First-principles data

Q: What does r2SCAN give for a Ga atom (bonded to 4 O; 3.27 Å from the defect) at an O vacancy holding one H (charge +1; as H on metal; the missing O was bonded to 3 In and 1 Ga; nearest metals Ga at 1.9 Å, In at 2.2 Å, In at 2.4 Å, In at 2.6 Å and Ga at 3.6 Å) in a-InGaZnO₄ (remark: not checked against measurements; a learned potential made the glass; without the cell's charged background, about 0.2 eV higher per unit of positive charge; with the core hole its sign may differ)?
A: The initial-state Ga 1s binding energy relative to the average for gallium in the defect-free film is -0.08 eV and the Ga 1s binding energy shift without final-state effects, relative to the same atom in the absence of the defect is 0.02 eV.